Simulation summary

Cu substituting for Al at the Σ3 (112)[1-10] symmetric tilt grain boundary in L1_2 Al3Sc, one Al atom replaced by solute per 1.64 nm² of GB, 0.4 Å from the boundary plane by r2SCAN (remark: not checked against measurements) -> ΔE_seg from a substitutional site in bulk Al3Sc (negative = attractive) 0.00 eV
F loss from MoF6* to give MoF5* and F* on the Si-terminated (112) facet of tetragonal-phase MoSi2 already covered by 9.7 F adatoms per nm², slab area 1.24 × 10⁻¹⁴ cm² per cell by r²SCAN+rVV10//rev-vdW-DF2 (remark: this method puts whole depositions too far uphill; the surface itself rearranges; the layer rearranges into a higher form than its reference, and a lower one may exist; an adsorbed state may be short-lived; it may split as it lands; may include a further rebuilding of the surface) -> surface reaction energy ΔE, each adsorbate in its own cell -0.18 eV